First-principles data

r2SCAN+rVV10 run on AuAg₂SiSe₄ (No. 121) finished: bulk modulus = 62 GPa